ordered InP<sub>0.2</sub>As<sub>0.8</sub> in No. 8 by GFN1-xTB (tight binding) -> bulk modulus 55 GPa